Computed values

Calculations on the (111) facet of Cu$_{4}$ZrTe$_{4}$ [P$\bar{4}$3m] with r²SCAN+rVV10 yield a surface energy per unit area of 0.55 J/m². With r2SCAN meta-GGA, we obtain for the (103) surface of Hf2Ta2Rh [I4/mmm] a surface energy per unit area of 2.23 J/m². With r2SCAN meta-GGA, we obtain for the (110) surface plane of HgSnTe4Tl2 [I-42m] a surface energy per unit area of 0.17 J/m². With GGA-PBEsol, we obtain for the (001) facet of MgNiIn [Fddd] (NM calculation) a surface energy per unit area of 1.10 J/m². With GGA-PBEsol, we obtain for the (121) facet of Ti$_{4}$Al [Imma] a surface energy per unit area of 2.08 J/m². Calculations on the (021) surface of Fe5Pt [Cmmm] with r2SCAN meta-GGA yield a surface energy per unit area of 2.40 J/m². Calculations on the (310) facet of SrNb$_{2}$O$_{6}$ [Pbcn] with r2SCAN meta-GGA yield a surface energy per unit area of 1.00 J/m². Calculations on the (2$\bar{1}$$\bar{1}$3) facet of Pd$_{20}$Sb$_{7}$ [R$\bar{3}$] with r²SCAN+rVV10 yield a surface energy per unit area of 1.56 J/m². Calculations on the (130) surface of AlSiCN [Pmn21] with r2SCAN meta-GGA yield a surface energy per unit area of 2.55 J/m². Calculations on the (10$\bar{1}$4) facet of Bi$_{4}$GeSe$_{7}$ [P$\bar{3}$m1] with r²SCAN+D4 yield a surface energy per unit area of 0.40 J/m². Calculations on the (131) facet of PdZr$_{15}$O$_{32}$ [P1] with r2SCAN meta-GGA yield a surface energy per unit area of 1.31 J/m². With r2SCAN meta-GGA, we obtain for the (111) surface of HgPo [Fm-3m] (remark: perhaps lowered by a distortion) a surface energy per unit area of 0.23 J/m². Calculations on the (120) facet of Mn$_{9}$Fe$_{4}$Ga$_{11}$ [Cmmm] with r2SCAN meta-GGA yield a surface energy per unit area of 1.31 J/m². With r2SCAN meta-GGA, we obtain for the (101) facet of B27 YCu a surface energy per unit area of 1.21 J/m². Calculations on the (110) facet of AgMg$_{2}$GaTe$_{4}$ [I$\bar{4}$2m] with r²SCAN+rVV10 yield a surface energy per unit area of 0.43 J/m². Calculations on the (0001) facet of Hf$_{4}$CdC$_{3}$ [P6$_{3}$/mmc] with r2SCAN meta-GGA yield a surface energy per unit area of 1.61 J/m². With r2SCAN meta-GGA, we obtain for the (010) facet of La$_{2}$Pd$_{3}$Ga$_{2}$ [Cmcm] a surface energy per unit area of 1.07 J/m². Calculations on the (010) facet of HoRuSi$_{2}$ [P2$_{1}$/m] with r2SCAN meta-GGA yield a surface energy per unit area of 1.62 J/m². With r2SCAN meta-GGA, we obtain for the (10-16) surface of Fe7Co2 [P-3m1] a surface energy per unit area of 2.79 J/m². With r2SCAN meta-GGA, we obtain for the (10$\bar{1}$1) facet of ordered Hf$_{0.25}$Zr$_{0.75}$ [P6$_{3}$/mmc] a surface energy per unit area of 1.92 J/m². Calculations on the (001) facet of Ca$_{3}$Al$_{2}$O$_{6}$ [I4/mmm] with r²SCAN+rVV10 yield a surface energy per unit area of 1.17 J/m². With r2SCAN meta-GGA, we obtain for the (10-13) surface of LaSeF [P63/mmc] a surface energy per unit area of 0.76 J/m². Calculations on the (001) surface plane of PbTb2Te4 [Pnma] with r²SCAN+rVV10 yield a surface energy per unit area of 0.49 J/m². With r2SCAN meta-GGA, we obtain for the (01$\bar{1}$1) facet of Sr$_{3}$LaMg$_{8}$(PO$_{4}$)$_{8}$ [P3] a surface energy per unit area of 0.64 J/m².